Computed values

CoFCl (space group P21/m) / DFT-r2SCAN / net magnetic moment μ 1.00 μB per atom
Y2PdAg (space group Fm-3m) / TPSS / density of states within about 0.2 eV of the Fermi energy 0.735 states/eV per atom / average band velocity magnitude at EF 5.098 10⁵ m/s